compound; space group; method; remark; result
YScZn6; P4/mmm; r2SCAN meta-GGA; metallic, and in good metals electrons carry most of the heat; "electronic thermal conductivity by Wiedemann Franz at 300 K 43 W/(m K); bulk over shear modulus 2.21; longitudinal sound speed 4.52 km/s; transverse sound speed 2.40 km/s; mean sound speed 2.68 km/s; Debye temperature 313 K; minimum lattice thermal conductivity 0.79 W/(m K)"
NiMn15O32; R-3m; r2SCAN+U shifted to the HSE06 gap; -; "onset of direct absorption at 1 per μm 3.17 eV; calculated onset above band gap 0.17 eV; onset of direct absorption at 10 per μm 3.75 eV; direct absorption at 589 nm 0.00 per μm; efficiency of an ideal solar cell 0.5 μm thick by direct absorption 2.8 %"
Sr2LaRh9; R-3m; r2SCAN meta-GGA; -; "plasma frequency 3.31 eV; rms Fermi velocity 3.01 ×10⁵ m/s; resistivity times mean free path 15.3 ×10⁻¹⁶ Ω m²; lowest plasma frequency 2.08 eV; highest plasma frequency 3.77 eV; resistivity times mean free path along best axis 12.3 ×10⁻¹⁶ Ω m²"
La2RuPt3Ga4; P-4m2; r2SCAN meta-GGA; -; "nearest neighbours (Pt–Ga) 2.51 Å; nearest neighbours (Ru–Ga) 2.51 Å; nearest neighbours (La–Ru) 3.28 Å"
HfPdSi; P-62m; r2SCAN meta-GGA; -; states at Fermi level with spin-orbit coupling 0.34 per eV per atom
YMg14Cu; P-6m2; r2SCAN meta-GGA; -; "electrons per atom (filled shells, Y 4d) 3.2; band centre from the Fermi level (filled shells, Y 4d) -1.13 eV; electrons per atom (filled shells, Cu 3d) 9.9; band centre from the Fermi level (filled shells, Cu 3d) -2.71 eV"
KZrSe2F; P2_1/m; r2SCAN + SOC; -; r2SCAN gap with the coupling 1.46 eV
Ca5GaAl4Si5; P-6m2; r2SCAN meta-GGA; -; "permittivity at 633 nm (ε1) 6.8; permittivity at 633 nm (ε2) 9.2"
ScNiAuZn; F-43m; r2SCAN meta-GGA; -; "states at the Fermi level per eV per atom of its element (Sc 3d) 0.69; states at the Fermi level per eV per atom of its element (Ni 3d) 0.58; states at the Fermi level per eV per atom of its element (Au 5d) 0.081; states at the Fermi level per eV per atom of its element (Zn 3d) 0.007"
BaEr2Si3O10; P2_1/m; r2SCAN meta-GGA; -; "elastic constant (C44) 32.5 GPa; elastic constant (C55) 58.3 GPa; elastic constant (C66) 58.9 GPa; elastic constant (C15) -13.6 GPa; elastic constant (C25) 10.5 GPa; elastic constant (C35) -27.4 GPa"
Pd6AuIn; C2/m; r2SCAN meta-GGA; -; "reflectance (450 nm) 56 %; reflectance (550 nm) 60 %; reflectance (633 nm) 65 %; reflectance (650 nm) 65 %"
Ba6As2PN; P2_1/c; r2SCAN+rVV10; -; "nearest neighbours (Ba–N) 2.75 Å; nearest neighbours (Ba–P) 3.11 Å; nearest neighbours (Ba–As) 3.27 Å"
Ba3CrU2O9; Cm; r2SCAN+U; -; "nearest neighbours (Cr–O) 1.99 Å; nearest neighbours (U–O) 2.14 Å; nearest neighbours (Ba–O) 2.94 Å"
C17H23Cl2N3O2Zn; P1; r2SCAN+rVV10; -; "elastic constant (C45) 0.7 GPa; elastic constant (C46) -3.5 GPa; elastic constant (C56) 0.9 GPa"
La3Mg2Sn4; C2/m; r2SCAN meta-GGA; -; "interband ε2 (0.5 eV) 29; interband ε2 (0.75 eV) 31; interband ε2 (1 eV) 26; interband ε2 (1.25 eV) 23; interband ε2 (1.5 eV) 19; interband ε2 (2 eV) 20"
Zr5O2; C2/c; r2SCAN meta-GGA; -; "elastic constant (C11) 278 GPa; elastic constant (C12) 94.4 GPa; elastic constant (C13) 80.8 GPa; elastic constant (C22) 248 GPa; elastic constant (C23) 116 GPa; elastic constant (C33) 250 GPa"